Simulation summary

vapor-phase oxidative addition (OA) step PtCl2(CO) + N2H4 → Pt(NH2)2Cl2(CO); transition-state theory with Eckart tunneling on CCSD(T)//ωB97X-D3(BJ) (remark: the same calculation in ωB97M-V missed its lab check on rates; spin-contaminated; may be far slower at low pressure; the pair may be trapped as a complex; its basis overbinds saddles with such heavy atoms, so the barrier is probably too low); log10 of the high-pressure-limit rate constant (cm³ molecule⁻¹ s⁻¹) at 100 °C -18.4; log10 of the high-pressure-limit rate constant (cm³ molecule⁻¹ s⁻¹) at 200 °C -17.6; log10 of the high-pressure-limit rate constant (cm³ molecule⁻¹ s⁻¹) at 300 °C -17.0; log10 of the high-pressure-limit rate constant (cm³ molecule⁻¹ s⁻¹) at 400 °C -16.5
reaction of InCl3 with Si2H6 to form In(SiH3)Cl2 and SiH3Cl in the gas phase; transition-state theory with Eckart tunneling on CCSD(T)//ωB97X-D3(BJ) (remark: not checked against measurements; its basis overbinds saddles with such heavy atoms, so the barrier is probably too low); log10 of the high-pressure-limit rate constant (cm³ molecule⁻¹ s⁻¹) at 100 °C -29.9; log10 of the high-pressure-limit rate constant (cm³ molecule⁻¹ s⁻¹) at 200 °C -26.6; log10 of the high-pressure-limit rate constant (cm³ molecule⁻¹ s⁻¹) at 300 °C -24.4; log10 of the high-pressure-limit rate constant (cm³ molecule⁻¹ s⁻¹) at 400 °C -22.8
gas-phase abstraction Cu(iPr-amd) + CH3 → Cu(CH3CH(CH3)NC(CH3)NC(CH3)CH3) + CH4, iPr-amd: N,N'-diisopropylacetamidinate; transition-state theory with Eckart tunneling on PBE0-D3(BJ)//ωB97X-D3(BJ) (remark: not checked against measurements; overstated, as the saddle lies below the reactants); log10 of the high-pressure-limit rate constant (cm³ molecule⁻¹ s⁻¹) at 100 °C -9.2; log10 of the high-pressure-limit rate constant (cm³ molecule⁻¹ s⁻¹) at 200 °C -9.2; log10 of the high-pressure-limit rate constant (cm³ molecule⁻¹ s⁻¹) at 300 °C -9.3; log10 of the high-pressure-limit rate constant (cm³ molecule⁻¹ s⁻¹) at 400 °C -9.6
the gas-phase reaction HfCpCl3 + Si(OH)(NH2)3 → Hf(OSi(NH2)3)CpCl2 + HCl, second reactant: a molecular model of a silanol on nitride; surface modeled: silicon nitride; transition-state theory with Eckart tunneling on PBE0-D3(BJ)//ωB97X-D3(BJ) (remark: not checked against measurements; another of the model's groups binds in the highest saddle, which may lie too low; overstated, as the saddle lies below the reactants); log10 of the high-pressure-limit rate constant (cm³ molecule⁻¹ s⁻¹) at 100 °C -13.8; log10 of the high-pressure-limit rate constant (cm³ molecule⁻¹ s⁻¹) at 200 °C -14.7; log10 of the high-pressure-limit rate constant (cm³ molecule⁻¹ s⁻¹) at 300 °C -15.2; log10 of the high-pressure-limit rate constant (cm³ molecule⁻¹ s⁻¹) at 400 °C -15.6
homogeneous gas reaction in which BCl3 and SiH3N(CH3)2 swap ligands to yield BCl2N(CH3)2 and SiH3Cl; transition-state theory with Eckart tunneling on ωB97M-V//ωB97X-D3(BJ) (remark: not checked against measurements; overstated, as the saddle lies below the reactants); log10 of the high-pressure-limit rate constant (cm³ molecule⁻¹ s⁻¹) at 100 °C -12.5; log10 of the high-pressure-limit rate constant (cm³ molecule⁻¹ s⁻¹) at 200 °C -13.1; log10 of the high-pressure-limit rate constant (cm³ molecule⁻¹ s⁻¹) at 300 °C -13.5; log10 of the high-pressure-limit rate constant (cm³ molecule⁻¹ s⁻¹) at 400 °C -13.8
reaction of SiH3Cl with SiH4 to form Si2H6 and HCl in the gas phase; transition-state theory with Eckart tunneling on ωB97M-V//ωB97X-D3(BJ) (remark: not checked against measurements); log10 of the high-pressure-limit rate constant (cm³ molecule⁻¹ s⁻¹) at 100 °C -47.0; log10 of the high-pressure-limit rate constant (cm³ molecule⁻¹ s⁻¹) at 200 °C -39.6; log10 of the high-pressure-limit rate constant (cm³ molecule⁻¹ s⁻¹) at 300 °C -34.7; log10 of the high-pressure-limit rate constant (cm³ molecule⁻¹ s⁻¹) at 400 °C -31.3
the gas-phase reaction CH3C(O)OH + cyclo[NHSiH2NHSiH2] → CH3C(O)OSiH2NHSiH2NH2, second reactant: a molecular model of a silazane ring of two Si; surface modeled: silicon nitride; transition-state theory with Eckart tunneling on CCSD(T)//ωB97X-D3(BJ) (remark: not checked against measurements; a structure keeps a stray imaginary mode; overstated, as the saddle lies below the reactants); log10 of the high-pressure-limit rate constant (cm³ molecule⁻¹ s⁻¹) at 100 °C -12.6; log10 of the high-pressure-limit rate constant (cm³ molecule⁻¹ s⁻¹) at 200 °C -13.1; log10 of the high-pressure-limit rate constant (cm³ molecule⁻¹ s⁻¹) at 300 °C -13.4; log10 of the high-pressure-limit rate constant (cm³ molecule⁻¹ s⁻¹) at 400 °C -13.6
the gas-phase protolysis MoOCl4 + HI → MoOCl3I + HCl; transition-state theory with Eckart tunneling on PW6B95-D3(BJ)//ωB97X-D3(BJ) (remark: the same calculation in ωB97M-V missed its lab check on rates); log10 of the high-pressure-limit rate constant (cm³ molecule⁻¹ s⁻¹) at 100 °C -19.8; log10 of the high-pressure-limit rate constant (cm³ molecule⁻¹ s⁻¹) at 200 °C -18.4; log10 of the high-pressure-limit rate constant (cm³ molecule⁻¹ s⁻¹) at 300 °C -17.4; log10 of the high-pressure-limit rate constant (cm³ molecule⁻¹ s⁻¹) at 400 °C -16.7
gas-phase protolysis Pt(CH3)2(cod) + HCl → Pt(CH3)(cod)Cl + CH4, cod: 1,5-cyclooctadiene; transition-state theory with Eckart tunneling on PBE0-D3(BJ)//ωB97X-D3(BJ) (remark: the same calculation in ωB97M-V missed its lab check on rates); log10 of the high-pressure-limit rate constant (cm³ molecule⁻¹ s⁻¹) at 100 °C -18.5; log10 of the high-pressure-limit rate constant (cm³ molecule⁻¹ s⁻¹) at 200 °C -17.5; log10 of the high-pressure-limit rate constant (cm³ molecule⁻¹ s⁻¹) at 300 °C -16.8; log10 of the high-pressure-limit rate constant (cm³ molecule⁻¹ s⁻¹) at 400 °C -16.3
insertion reaction SnCl4 + SiCl2 → Sn(SiCl3)Cl3 in the gas phase; transition-state theory with Eckart tunneling on ωB97M-V//ωB97X-D3(BJ) (remark: this method missed its lab check on rates; overstated, as the saddle lies below the reactants; may be far slower at low pressure); log10 of the high-pressure-limit rate constant (cm³ molecule⁻¹ s⁻¹) at 100 °C -15.2; log10 of the high-pressure-limit rate constant (cm³ molecule⁻¹ s⁻¹) at 200 °C -15.1; log10 of the high-pressure-limit rate constant (cm³ molecule⁻¹ s⁻¹) at 300 °C -15.0; log10 of the high-pressure-limit rate constant (cm³ molecule⁻¹ s⁻¹) at 400 °C -14.9
the gas-phase protolysis SiH3N(CH3)2 + HCl → SiH3Cl + HN(CH3)2; transition-state theory with Eckart tunneling on CCSD(T)//ωB97X-D3(BJ) (remark: the same calculation in ωB97M-V missed its lab check on rates; overstated, as the saddle lies below the reactants); log10 of the high-pressure-limit rate constant (cm³ molecule⁻¹ s⁻¹) at 100 °C -11.6; log10 of the high-pressure-limit rate constant (cm³ molecule⁻¹ s⁻¹) at 200 °C -12.1; log10 of the high-pressure-limit rate constant (cm³ molecule⁻¹ s⁻¹) at 300 °C -12.4; log10 of the high-pressure-limit rate constant (cm³ molecule⁻¹ s⁻¹) at 400 °C -12.6
abstraction reaction NiCl2 + CH3 → NiCl + CH3Cl in the gas phase; transition-state theory with Eckart tunneling on CCSD(T)//ωB97X-D3(BJ) (remark: not checked against measurements; overstated, as the saddle lies below the reactants; its basis overbinds saddles with such heavy atoms, so the barrier is probably too low); log10 of the high-pressure-limit rate constant (cm³ molecule⁻¹ s⁻¹) at 100 °C -11.7; log10 of the high-pressure-limit rate constant (cm³ molecule⁻¹ s⁻¹) at 200 °C -11.2; log10 of the high-pressure-limit rate constant (cm³ molecule⁻¹ s⁻¹) at 300 °C -10.9; log10 of the high-pressure-limit rate constant (cm³ molecule⁻¹ s⁻¹) at 400 °C -10.7
gas-phase reaction SiCl3(CH2CH2CH3) + Si(NH2)(OSiH3)3 → Si(OSiH3)3(NHSiCl2(CH2CH2CH3)) + HCl, second reactant: a molecular model of an amino group on oxide; surface modeled: silicon oxynitride; transition-state theory with Eckart tunneling on PBE0-D3(BJ)//ωB97X-D3(BJ) (remark: not checked against measurements); log10 of the high-pressure-limit rate constant (cm³ molecule⁻¹ s⁻¹) at 100 °C -25.0; log10 of the high-pressure-limit rate constant (cm³ molecule⁻¹ s⁻¹) at 200 °C -23.6; log10 of the high-pressure-limit rate constant (cm³ molecule⁻¹ s⁻¹) at 300 °C -22.7; log10 of the high-pressure-limit rate constant (cm³ molecule⁻¹ s⁻¹) at 400 °C -22.0
homogeneous gas-phase protolytic reaction between SiH2Cl2 and CH3CH(CH3)OH producing SiH2ClOCH(CH3)2 and HCl; transition-state theory with Eckart tunneling on r2SCAN-D4//ωB97X-D3(BJ) (remark: the same calculation in ωB97M-V missed its lab check on rates); log10 of the high-pressure-limit rate constant (cm³ molecule⁻¹ s⁻¹) at 100 °C -18.4; log10 of the high-pressure-limit rate constant (cm³ molecule⁻¹ s⁻¹) at 200 °C -17.8; log10 of the high-pressure-limit rate constant (cm³ molecule⁻¹ s⁻¹) at 300 °C -17.3; log10 of the high-pressure-limit rate constant (cm³ molecule⁻¹ s⁻¹) at 400 °C -17.0
the gas-phase abstraction Pt(MeCp)(CH3)3 + CH3 → Pt(MeCp)(CH2)(CH3)2 + CH4; transition-state theory with Eckart tunneling on PBE0-D3(BJ)//ωB97X-D3(BJ) (remark: not checked against measurements); log10 of the high-pressure-limit rate constant (cm³ molecule⁻¹ s⁻¹) at 100 °C -17.4; log10 of the high-pressure-limit rate constant (cm³ molecule⁻¹ s⁻¹) at 200 °C -16.7; log10 of the high-pressure-limit rate constant (cm³ molecule⁻¹ s⁻¹) at 300 °C -16.2; log10 of the high-pressure-limit rate constant (cm³ molecule⁻¹ s⁻¹) at 400 °C -15.8
gas-phase oxidative addition Ru(C2H5)Cp(CO) + Si2H6 → Ru(C2H5)(SiH3)2Cp(CO); transition-state theory with Eckart tunneling on r2SCAN-D4//ωB97X-D3(BJ) (remark: the same calculation in ωB97M-V missed its lab check on rates; may be far slower at low pressure); log10 of the high-pressure-limit rate constant (cm³ molecule⁻¹ s⁻¹) at 100 °C -20.6; log10 of the high-pressure-limit rate constant (cm³ molecule⁻¹ s⁻¹) at 200 °C -19.4; log10 of the high-pressure-limit rate constant (cm³ molecule⁻¹ s⁻¹) at 300 °C -18.5; log10 of the high-pressure-limit rate constant (cm³ molecule⁻¹ s⁻¹) at 400 °C -17.9